Computed values

Task: estimate the r2SCAN meta-GGA result for F on O's site next to a vacancy of In in bixbyite In2O3 (Ia-3) (charge -2, on the In site with 6 O at 2.18 Å, atom: In with 5 O at 2.10 to 2.24 Å and 1 F at 2.21 Å, 2.2 Å from the defect).
Answer: ground-state Bader charge of In 1.95 e and In Bader charge variation ΔQ with respect to the perfect lattice 0.02 e